With DFT-r2SCAN, we obtain for an In atom (bonded to 6 O; 2.68 Å from the defect) at an O vacancy holding two H (charge +2; as one H on metal and a hydroxyl; the missing O was bonded to 4 In; nearest metals In at 1.9 Å, In at 2.4 Å, In at 2.5 Å, In at 2.9 Å and Zn at 3.5 Å) in amorphous indium zinc oxide with an atomic In:Zn ratio of 2:1 (remark: not checked against measurements; a learned potential made the glass; without the cell's charged background, about 0.2 eV higher per unit of positive charge; with the core hole its sign may differ) an initial-state In 1s binding-energy shift (relative to its element's mean in the defect-free film) of -0.10 eV and an initial-state In 1s binding-energy shift (relative to the same atom without the defect) of 0.17 eV.
Calculations on the etch reaction Ni(s) + 2 HCl(g) + 2 N2H4(g) → NiCl2(N2H4)2(g) + H2(g) of bulk Ni crystal (Fm-3m) with RPBE//r2SCAN+rVV10 (remark: only r2SCAN+rVV10 has a lab check's verdict; another spin state is close in energy) yield an overall reaction energy per atom removed of -1.14 eV.